First-principles data

Formula	Symmetry	Theory	Maximum e$_{31}$,f [C/m2]	Energy-harvesting figure of merit FOM_max [GPa]
Sn(BF$_{4}$)F	Cc, monoclinic	r²SCAN+rVV10 and r²SCAN	0.48	2.6